Computed values

crystal  case  theory  remark  result
an isolated pair of neutral Sr and Cs atoms  lowest electronic state found, spin-unrestricted  scalar-relativistic r²SCAN  -  expectation value of the total spin-squared operator S² at r = 0.35 Å 3.76; expectation value of the total spin-squared operator S² at r = 0.4 Å 0.76; expectation value of the total spin-squared operator S² at r = 0.45 Å 0.76; expectation value of the total spin-squared operator S² at r = 0.5 Å 3.76; expectation value of the total spin-squared operator S² at r = 0.6 Å 0.94; expectation value of the total spin-squared operator S² at r = 0.7 Å 0.76
gaseous GaCl(dmae)  name: chloro(2-dimethylaminoethoxo)gallium  ωB97M-V//ωB97X-D3(BJ)  not checked against measurements  AIE 6.09 eV